Computed values

With HSE06 on r2SCAN geometries, we obtain for an O atom (bonded to 2 In and 1 Ga; 2.75 Å from the defect) at interstitial H (charge +1; as a hydroxyl; nearest metals Ga at 2.2 Å, In at 2.6 Å, In at 3.0 Å, Ga at 3.1 Å and In at 3.2 Å) in non-crystalline In-Ga oxide of metal composition In:Ga = 3:1 (remark: such values missed their lab check; a learned potential made the glass) a quadrupole coupling C_Q of ¹⁷O of 5.26 MHz.
Calculations on an O atom (bonded to 4 Zn; 2.61 Å from the defect) at an O vacancy with one H 2.5 Å away (charge -1; as H on metal; the missing O was bonded to 1 In and 3 Zn; the metals nearest to the vacant site are Zn at 1.5 Å, Zn at 1.7 Å, In at 2.1 Å, Zn at 2.1 Å and Zn at 3.1 Å) in non-crystalline In-Zn oxide of metal composition In:Zn = 1:3 with HSE06 on r2SCAN geometries (remark: such values missed their lab check; a learned potential made the glass; it may ionize in a larger cell; metals trap two of the electrons, and in HSE06 such forms are almost never as stable as charge +1) yield a quadrupole coupling C_Q of ¹⁷O of 1.78 MHz.
With HSE06 on r2SCAN geometries, we obtain for an O atom (neighbours Ga at 1.80 Å (which has 4 O), Ga at 1.97 Å (5 O), Zn at 2.03 Å (4 O), Zn at 2.49 Å (5 O); 2.17 Å from the defect) at an O vacancy (charge +2; the missing O was bonded to 2 Ga and 2 Zn; nearest metals Ga at 2.1 Å, Zn at 2.2 Å, Zn at 2.5 Å, Ga at 2.6 Å and Ga at 3.4 Å) in amorphous In-Ga-Zn oxide (In:Ga:Zn = 1:2:1) (remark: such values missed their lab check; a learned potential made the glass) a quadrupole coupling C_Q of ¹⁷O of 4.38 MHz and a field-gradient asymmetry η of 0.60.
Calculations on an O atom (bonded to 2 Ga and 1 Zn at 1.87 to 1.97 Å) in amorphous Ga-Zn oxide (Ga:Zn = 1:1) (defect-free, quenched sample 3) with LAK on r2SCAN geometries (remark: such values missed their lab check; a learned potential made the glass) yield a quadrupole coupling C_Q of ¹⁷O of 3.69 MHz.
With LAK on r2SCAN geometries, we obtain for an O atom (bonded to 4 Zn at 1.98 to 2.14 Å) in non-crystalline In-Zn oxide of metal composition In:Zn = 1:5 (defect-free quenched configuration #5) (remark: such values missed their lab check; a learned potential made the glass; the sign means little, as η is near 1) a quadrupole coupling C_Q of ¹⁷O of -3.28 MHz.
With HSE06 on r2SCAN geometries, we obtain for an O atom (bonded to 1 Ga and 2 Zn; 3.13 Å from the defect) at interstitial H (charge -1; as a hydroxyl; nearest metals Zn at 2.4 Å, Ga at 2.4 Å, Ga at 2.4 Å, Zn at 2.5 Å and Ga at 2.6 Å) in non-crystalline Ga-Zn oxide of metal composition Ga:Zn = 2:1 (remark: such values missed their lab check; a learned potential made the glass; metals trap two of the electrons; includes a lasting rearrangement of the glass) a quadrupole coupling C_Q of ¹⁷O of 3.62 MHz.
Calculations on an O atom (bonded to 2 In and 2 Zn; 3.43 Å from the defect) at an O vacancy (charge +2; the missing O was bonded to 4 In; nearest metals In at 2.3 Å, In at 2.5 Å, In at 2.7 Å, In at 2.8 Å and Zn at 3.1 Å) in non-crystalline In-Zn oxide of metal composition In:Zn = 1:1 with HSE06 on r2SCAN geometries (remark: such values missed their lab check; a learned potential made the glass; includes a lasting rearrangement of the glass) yield a quadrupole coupling C_Q of ¹⁷O of 4.49 MHz.
With LAK on r2SCAN geometries, we obtain for an O atom (bonded to 2 In and 2 Ga; 3.47 Å from the defect) at interstitial H (charge +1; as a hydroxyl; nearest metals Ga at 2.5 Å, Ga at 2.6 Å, Ga at 2.8 Å, Ga at 2.9 Å and In at 3.1 Å) in non-crystalline In-Ga oxide of metal composition In:Ga = 1:2 (remark: such values missed their lab check; a learned potential made the glass; includes a lasting rearrangement of the glass) a quadrupole coupling C_Q of ¹⁷O of 2.71 MHz.
Calculations on an O atom (bonded to 3 In and 1 Zn; 2.81 Å from the defect) at an O vacancy (charge +2; the missing O was bonded to 2 In and 2 Zn; nearest metals Zn at 2.0 Å, In at 2.2 Å, Zn at 2.3 Å, In at 2.4 Å and In at 3.6 Å) in non-crystalline In-Zn oxide of metal composition In:Zn = 2:1 with LAK on r2SCAN geometries (remark: such values missed their lab check; a learned potential made the glass; includes a lasting rearrangement of the glass) yield a quadrupole coupling C_Q of ¹⁷O of 3.09 MHz.
With HSE06 on r2SCAN geometries, we obtain for an O atom (bonded to 3 Ga; 3.93 Å from the defect) at interstitial H (charge -1; as a hydroxyl; nearest metals Ga at 2.6 Å, In at 2.7 Å, Ga at 2.8 Å, Ga at 2.9 Å and Ga at 3.2 Å) in non-crystalline In-Ga oxide of metal composition In:Ga = 1:5 (remark: such values missed their lab check; a learned potential made the glass; metals trap two of the electrons, and in HSE06 such forms are almost never as stable as charge +1; includes a lasting rearrangement of the glass) a quadrupole coupling C_Q of ¹⁷O of 5.82 MHz.
Calculations on an O atom (neighbours Ga at 1.88 Å (which has 4 O), Ga at 2.01 Å (5 O), In at 2.13 Å (5 O), In at 2.45 Å (5 O); 3.39 Å from the defect) at an O vacancy (charge 0; the missing O was bonded to 1 In, 1 Ga and 2 Zn; nearest metals In at 1.7 Å, Zn at 1.9 Å, Zn at 2.2 Å, Ga at 2.6 Å and In at 3.6 Å) in amorphous In-Ga-Zn oxide (In:Ga:Zn = 3:2:1) with HSE06 on r2SCAN geometries (remark: such values missed their lab check; a learned potential made the glass; includes a lasting rearrangement of the glass; the sign means little, as η is near 1) yield a quadrupole coupling C_Q of ¹⁷O of 2.97 MHz and a field-gradient asymmetry η of 0.93.
Calculations on an O atom (bonded to 4 In; 3.52 Å from the defect) at an O vacancy holding one H (charge +1; as H on metal; the missing O was bonded to 2 In and 1 Ga; nearest metals Ga at 1.9 Å, In at 2.1 Å, In at 2.7 Å, In at 3.3 Å and In at 3.5 Å) in amorphous In-Ga oxide (In:Ga = 2:1) with HSE06 on r2SCAN geometries (remark: such values missed their lab check; a learned potential made the glass) yield a quadrupole coupling C_Q of ¹⁷O of -2.93 MHz.
With r2SCAN meta-GGA, we obtain for an O atom (bonded to 3 In; 2.85 Å from the defect) at an O vacancy holding one H (charge +1; as H on metal; the missing O was bonded to 2 In and 2 Zn; nearest metals Zn at 1.7 Å, In at 2.0 Å, In at 2.6 Å, Zn at 2.8 Å and Zn at 3.0 Å) in amorphous In-Ga-Zn oxide (In:Ga:Zn = 5:1:6) (remark: such values missed their lab check; a learned potential made the glass) a quadrupole coupling C_Q of ¹⁷O of 4.63 MHz and a field-gradient asymmetry η of 0.20.
Calculations on an O atom (bonded to 1 In and 2 Ga at 1.85 to 2.15 Å) in amorphous InGaZnO_x (In/Ga/Zn molar ratio 2/3/1) (defect-free quenched configuration #5) with LAK on r2SCAN geometries (remark: such values missed their lab check; a learned potential made the glass) yield a quadrupole coupling C_Q of ¹⁷O of 5.27 MHz.
With LAK on r2SCAN geometries, we obtain for an O atom (bonded to 3 Ga; 3.90 Å from the defect) at interstitial H (charge -1; as a hydroxyl; nearest metals Ga at 2.4 Å, Ga at 2.5 Å, Ga at 2.6 Å, Ga at 3.0 Å and In at 3.1 Å) in amorphous InGaZnO_x (In/Ga/Zn molar ratio 1/4/1) (remark: such values missed their lab check; a learned potential made the glass; metals trap two of the electrons, and in HSE06 such forms are almost never as stable as charge +1) a quadrupole coupling C_Q of ¹⁷O of 3.96 MHz.
Calculations on an O atom (bonded to 3 Ga; 2.91 Å from the defect) at interstitial H (charge -1; as a hydroxyl; nearest metals Ga at 2.4 Å, Ga at 2.5 Å, Ga at 2.8 Å, Ga at 3.0 Å and Ga at 3.2 Å) in non-crystalline Ga-Zn oxide of metal composition Ga:Zn = 5:1 with r2SCAN meta-GGA (remark: such values missed their lab check; a learned potential made the glass; metals trap two of the electrons; includes a lasting rearrangement of the glass) yield a quadrupole coupling C_Q of ¹⁷O of 5.39 MHz and a field-gradient asymmetry η of 0.39.